DFT results

compound	space group	method	remark	mixing energy relative to Ta6Nb and V6Nb in the R-3 structure [meV atom⁻¹]
TaV5Nb	P-1	r2SCAN+SOC	doubtful: it includes the strain energy of another functional's geometry	22.23